Computed values

[r2SCAN+rVV10] cubic KNdTi2O6 (space group Fm-3m, no. 225), (110) surface (remark: 4f levels left out): ionization potential = 6.4 eV
[DD-RSH-CAM with spin-orbit coupling] tetragonal LiBe2GaSe4 (space group I-42m, no. 121): calculated energy band gap = 3.9 eV
[r2SCAN] tetragonal HfZrO4 (HZO) (space group P-4m2, no. 115): first-stage gravimetric Si uptake capacity = 16.8 %
[full matrix elements in PBEsol, on HSE06's bands] cubic Be3P2 (beryllium phosphide) (space group P213, no. 198), carriers: electrons: electron mobility μ_e (full matrix elements) = 21 cm²/(V s)
[r2SCAN+D4] ZnPt2Te2 (space group R-3m): formation energy from the elements = -0.2 eV per atom
[r2SCAN] tetragonal CuGaGe2P4 (space group I-42m, no. 121), (102) surface: ionization potential = 5.2 eV
[r2SCAN] Cu4Au3 (space group Immm): B_0 = 159 GPa
[AMSET, without screening, in r2SCAN with spin-orbit coupling] monoclinic arsenic telluride, temperature: 300, carriers: holes, doping: 19: μ_p at 300 K from AMSET = 270 cm²/(V s), thermoelectric power from AMSET for 10¹⁹ holes/cm³ at 300 K = 225 μV/K, p-type PF_max (AMSET, 300 K) = 18.4 μW/(cm K²) [expt.: hole mobility = 80 cm²/(V s) (300 K)]